Compound; Symmetry; Case; Functional; Remark; Heat of solution at saturation [eV]; Change of volume [Å³ per solute atom]; Solute moment [μB]
Ti3W; Fm-3m, cubic; manganese dissolved at low concentration; DFT (r2SCAN); it replaces W; -0.53; 0.9; -3.6